Calculated properties

r2SCAN+rVV10 on r2SCAN geometries run on amorphous SiO₂ with 1.4 free OH groups per nm², one impact of a neutral 25 eV H atom, normal incidence, impact line 0.34 Å from an O atom 0.6 Å below the top and 1.46 Å from a Si atom 1.2 Å below the top, slab at 0 K, at peak force on the projectile (remark: not checked against measurements; one trajectory, not a mean; a learned potential made the glass) finished: potential energy relative to the slab at rest and the projectile at infinity = 15.04 eV
r2SCAN+rVV10 on r2SCAN geometries run on free sheet of graphene, one impact of a neutral 50 eV Ar atom, incident at 75° from the normal, on a line that passes 1.77 Å from C at the top and 1.39 Å from C at the top, slab at 0 K, at the moment of the greatest force on the projectile (remark: not checked against measurements; one trajectory, not a mean) finished: potential energy relative to the slab at rest and the projectile at infinity = 3.00 eV
r²SCAN run on Si(100)-(2×1) surface with all dimers doubly occupied by Cl (one per dimer atom), one impact of a neutral 50 eV Xe atom, along the normal, straight-in line passing 1.91 Å from Si (z = −1.2 Å) and 0.14 Å from Si (z = −2.5 Å), z from the top, slab at 0 K, when the projectile feels its largest force (remark: not checked against measurements; one trajectory, not a mean) finished: potential energy relative to the slab at rest and the projectile at infinity = 15.97 eV
PBEsol on r2SCAN geometries run on bare W(100), one impact of a neutral 25 eV He atom, incident along the normal, on a line that passes 0.90 Å from W at the top and 1.31 Å from W 1.5 Å below the top, slab at 0 K, at the moment of the greatest force on the projectile (remark: not checked against measurements; one trajectory, not a mean) finished: potential energy relative to the slab at rest and the projectile at infinity = 19.29 eV
RPBE on r2SCAN geometries run on bare Si0.5Ge0.5(100), with buckled dimers (p(2×2)), one impact of a neutral 15 eV Ar atom, incident along the normal, aimed at a point 0.1 Å from the middle of the widest gap between the top atoms, on a line that passes 0.51 Å from Ge 2.9 Å below the top and 1.52 Å from Ge 4.3 Å below the top, slab at 0 K, at the moment of the greatest force on the projectile (remark: not checked against measurements; one trajectory, not a mean) finished: potential energy relative to the slab at rest and the projectile at infinity = 10.58 eV